Simulation summary

monoclinic V2MnCa2O8 in C2/m, No. 12 by rMS-RPBEl -> highest spin moment of any atom 2.769 μ_B
monoclinic As2Te5 in C2/m, No. 12, neutral antisite As on the Te sublattice (2-fold site), 35-atom cell, Te-rich growth conditions by MS-B86bl (remark: doubtful: it includes the strain energy of another functional's geometry) -> defect formation enthalpy ΔH_f 0.35 eV
monoclinic V4Zr3HfC6N2 in Pm, No. 6 by r2SCAN+SOC (remark: doubtful: it includes the strain energy of another functional's geometry) -> heat of formation -0.99 eV per atom
rhombohedral InCaB2O6 in R-3, No. 148, C incorporated on the B sublattice, 1-in-8 replacement by PET-OMat-S (machine-learned potential) -> substitutional energy 0.72 eV
Ag2CuSbSe4 in I-42m, Li substituting for Ag, 1 in 8 by LDA -> N(E) within ~0.4 eV of E_F 0.349 states/eV per atom
tetragonal Ni3Pd3CoMn in P4mm, No. 99 by r2SCAN -> a 3.740 angstrom, length of lattice vector c 7.321 angstrom
EuNiGe3 in I4mm, (100) surface, 6.4 Å film by r2SCAN -> N(E) within ~0.2 eV of E_F 0.688 states/eV per atom, spin polarisation in the vicinity of the Fermi level 36.30 %, highest spin moment of any atom 6.851 μ_B
monoclinic Sn6AuPdSb2 in C2, No. 5 by PBEsol -> bulk modulus K 67 GPa